First-principles data

Compound, Symmetry, Case, lab value, Functional, Remark, Result
2H delafossite YCuO2, -, biaxially strained by +1% in the (0001) plane, unstrained YCuO2 (phase not stated): optical gap = 3.5 eV, QSGW, -, calculated bandgap energy 5.19 eV
monoclinic Ta3Nb3As3Sb2P, "C2, No. 5", biaxially strained by -2.25% in the (001) plane, -, r2SCANh, -, atomic volume 17.6 A^3/atom
rhombohedral CdLaLuSiO6, "R3, No. 146", -, -, GGA-PBEsol, -, bulk modulus K 156 GPa
tetragonal TaAlN, "P4/nmm, No. 129", -, -, r²SCAN, -, lowest zone-center optical phonon frequency (negative if imaginary) 92.48 cm-1
trigonal SiGe4C, "P3m1, No. 156", at 6 GPa, -, r²SCAN, -, electronic DOS in a window of about ±0.2 eV centered on the Fermi energy 0.071 states/eV per atom
tetragonal RhCu2Al, "P4mm, No. 99", -, -, PET-OMat-S (machine-learned potential), -, bulk modulus K 157 GPa
BeCu2Cl4, I-42m, -, -, GGA-PBEsol, without LO-TO splitting, highest optical phonon frequency at Γ 538 cm-1
VF5, Cc, at 1 GPa, -, HSE06+D3(BJ), -, calculated minimum direct band gap 5.451 eV
ScNi5, Cmmm, -, -, GGA-PBEsol, -, electronic DOS in a window of about ±0.2 eV centered on the Fermi energy 1.200 states/eV per atom; spin polarisation of the electronic states near the Fermi level -43.87 %; Hill shear modulus 77.79 GPa; modulus of elasticity (Hill average) 204.3 GPa; largest local spin magnetic moment μ_spin 0.242 μB; Poisson's ratio ν_H in the Hill approximation 0.313
orthorhombic MgZn3F8, "Immm, No. 71", -, -, HSE, -, m_e* 0.48 m_e
LaSc2NO2, P-3m1, -, -, HISS, -, electronic DOS in a window of about ±0.2 eV centered on the Fermi energy 0.119 states/eV per atom
cubic Nb3Pd, "Pm-3n, No. 223", lattice parameters set to V3Pd values, -, r²SCAN, -, mean nearest-neighbour (NN) spacing 2.461 angstrom; mean bond length between the Nb site and its 14 nearest neighbours 2.778 angstrom
monoclinic Cu2ZnSiSSe3, "Cm, No. 8", -, -, DFT-LDA, -, atomic volume 19.5 A^3/atom
trigonal Ce2O2S, "P-3m1, No. 164", -, -, HSE, -, atomic volume 19.0 A^3/atom
tetragonal Cs2ZnF4, "I4/mmm, No. 139", -, -, HSE, -, bulk modulus K 29 GPa
rhombohedral FePtF6, "R-3, No. 148", -, -, GGA-PBEsol, -, stiffness matrix element C13 29.92 GPa; stiffness matrix element C33 80.73 GPa; stiffness matrix element C44 36.81 GPa; largest local spin magnetic moment μ_spin 3.655 μB; Poisson's ratio ν_H in the Hill approximation 0.187; longitudinal acoustic velocity (polycrystalline average) 3.208 km s⁻¹